Calculated properties

Al on the N site (Al_N) in AlN (lowest-energy configuration for each charge state) was studied in DD-r2SCAN (remark: not checked against measurements), where its (+/0) thermodynamic transition level above the valence band edge equals 4.15 eV, its pressure coefficient of the (+1/0) charge transition level with respect to the valence band edge equals 14 meV/GPa and its pressure derivative of the (+1/0) level depth below the conduction-band minimum equals 30 meV/GPa. As on Hf's site in monoclinic HfO2 [P21/c] (net spin 1 μB at charge -2 and 0 μB at charge -3) was studied in HSE06 (remark: one charge is never the lowest (negative U); the same atoms are lower as another defect), where its (2-/3-) thermodynamic transition level above the valence band edge equals 5.11 eV and its (2-/3-) thermodynamic transition level below the conduction band edge equals 0.61 eV. Within HSE06, Ga on Si's site next to interstitial C in diamond cubic Si [Fd-3m] (net spin 1 μB at charge 0 and 0 μB at charge -1, in a metastable form at charge 0) is found to have a (0/-) thermodynamic transition level above the valence band edge of 0.67 eV and a (0/-) thermodynamic transition level below the conduction band edge of 0.47 eV. Re on Si's site in 4H-SiC [P63mc] (on the 2b site with 4 C neighbours at a mean 1.89 Å) was studied in r2SCAN with HSE06 band edges (remark: spin-orbit coupling matters here, and is left out; less sure for a partly filled d or f shell; the host's gap may be too narrow), where its (2+/+) thermodynamic transition level above the valence band edge equals 0.39 eV, its (2+/+) thermodynamic transition level below the conduction band edge equals 2.75 eV, its (+/0) thermodynamic transition level above the valence band edge equals 2.08 eV, its (+/0) thermodynamic transition level below the conduction band edge equals 1.06 eV, its (0/-) thermodynamic transition level above the valence band edge equals 2.67 eV and its (0/-) thermodynamic transition level below the conduction band edge equals 0.47 eV. Within HSE06, phosphorus ad-atom on a single freestanding sheet of 2H-phase WSe₂ (remark: the same atoms are lower as another defect; such values missed their lab check) is found to have a (+/0) thermodynamic transition level above the valence band edge of 0.22 eV, a (+/0) thermodynamic transition level below the conduction band edge of 1.86 eV, an ε(+1/0) − E_vac of -5.25 eV, a (0/-) thermodynamic transition level above the valence band edge of 1.76 eV, a (0/-) thermodynamic transition level below the conduction band edge of 0.31 eV and an ε(0/-1) − E_vac of -3.71 eV. Within r²SCAN, Au at an interstitial site (Auᵢ) in beta-Si₃N₄ (μ_tot(q = 0) = 1 μB, μ_tot(q = -1) = 0 μB) (remark: this method missed its lab check) is found to have a (0/-) thermodynamic transition level above the valence band edge of 2.71 eV and a (0/-) thermodynamic transition level below the conduction band edge of 2.28 eV. Experiment gives GaN (P63mc) a defect level above the valence band of 0.5 eV (for Cd, deep acceptor, approximate value, photoluminescence). Experiment gives GaN (wurtzite, P63mc) a defect level above the valence band of 0.55 eV (for Cd, acceptor, Ga site). Within DD-RSH-CAM, substitutional Cd on the Ga site (Cd_Ga) in GaN (remark: this method missed its lab check) is found to have a (+/0) thermodynamic transition level above the valence band edge of 0.38 eV, a (+/0) thermodynamic transition level below the conduction band edge of 3.26 eV, a (0/-) thermodynamic transition level above the valence band edge of 0.90 eV and a (0/-) thermodynamic transition level below the conduction band edge of 2.73 eV. Within DD-r2SCAN, Os on Zr's site in monoclinic ZrO2 [P21/c] (net spin 1 μB at charge -3 and 0 μB at charge -4, in a metastable form at charge -3) (remark: one charge is never the lowest (negative U)) is found to have a (3-/4-) thermodynamic transition level above the valence band edge of 4.59 eV and a (3-/4-) thermodynamic transition level below the conduction band edge of 1.42 eV. Within HSE06, substitutional Na on the B site (Na_B) in c-BN (remark: the host's gap may be too narrow) is found to have a (-/2-) thermodynamic transition level above the valence band edge of 2.29 eV and a (-/2-) thermodynamic transition level below the conduction band edge of 3.50 eV. Substitutional Sn on the Al site (Sn_Al) in alpha-Al₂O₃ [R3̄c] was studied in r2SCAN with HSE06 band edges (remark: the host's gap may be too narrow; this method missed its lab check), where its (+/-) thermodynamic transition level above the valence band edge equals 5.90 eV and its (+/-) thermodynamic transition level below the conduction band edge equals 2.21 eV. Substitutional Se on the O site (Se_O) in alpha-quartz SiO₂ [P3₂21] was studied in HSE06 (remark: a charge may not be stable; the carriers may be the host's own; the host's gap may be too narrow), where its (2+/+) thermodynamic transition level above the valence band edge equals 0.15 eV, its (2+/+) thermodynamic transition level below the conduction band edge equals 7.67 eV, its (0/2-) thermodynamic transition level above the valence band edge equals 7.66 eV and its (0/2-) thermodynamic transition level below the conduction band edge equals 0.17 eV. interstitial O in a-InGaZnO₄ cooled at a rate of 3 K ps⁻¹ (site forming a peroxide in charge state 0, one O bonded to Ga (1.92 Å) and In (2.22 Å), the other to Ga (1.94 Å) and In (2.14 Å)) was studied in HSE06 (remark: a learned potential made the glass; not checked against measurements, and a related check on crystals missed; one site in one model), where its (0/2-) thermodynamic transition level above the valence band edge equals 1.94 eV. Within r2SCAN+rVV10+SOC, N on S's site in free-standing monolayer WS2 (2H) under 2% biaxial compression (remark: such values missed their lab check) is found to have a (0/-) thermodynamic transition level above the valence band edge of 0.58 eV, a (0/-) thermodynamic transition level below the conduction band edge of 1.19 eV and an ε(0/-1) − E_vac of -5.08 eV. substitutional C on the S site in a freestanding puckered SnS monolayer was studied in r2SCAN+rVV10+SOC (remark: an unsure charge correction; such values missed their lab check), where its (2+/+) thermodynamic transition level above the valence band edge equals -0.11 eV, its (2+/+) thermodynamic transition level below the conduction band edge equals 1.89 eV, its ε(+2/+1) − E_vac equals -5.07 eV, its (-/2-) thermodynamic transition level above the valence band edge equals 1.31 eV, its (-/2-) thermodynamic transition level below the conduction band edge equals 0.48 eV and its ε(-1/-2) − E_vac equals -3.65 eV. Within r2SCAN with HSE06 band edges + a polaron self-interaction correction, substitutional Er on the Zr site (Er_Zr) in orthorhombic ZrHfO₄ [Cmmm] (remark: the host's gap may be too narrow; this method missed its lab check; 4f levels left out) is found to have a (0/-) thermodynamic transition level above the valence band edge of 0.56 eV and a (0/-) thermodynamic transition level below the conduction band edge of 4.74 eV. Within dielectric-dependent range-separated hybrid r2SCAN, Mo-site Pt in free-standing 2H-MoS₂ single layer (remark: such values missed their lab check) is found to have a (2+/+) thermodynamic transition level above the valence band edge of -0.14 eV, a (2+/+) thermodynamic transition level below the conduction band edge of 2.90 eV, an ε(+2/+1) − E_vac of -6.80 eV, a (+/0) thermodynamic transition level above the valence band edge of 0.85 eV, a (+/0) thermodynamic transition level below the conduction band edge of 1.90 eV and an ε(+1/0) − E_vac of -5.81 eV.